At the r2SCAN with HSE06 band edges level, the Al_Zr defect in ZrHfCa2O6 (P21/c) shows an unpaired electron count at charge +2 of 1, an unpaired electron count at charge +1 of 0.00, an unpaired electron count at charge 0 of 1 and an unpaired electron count at charge -1 of 0.00.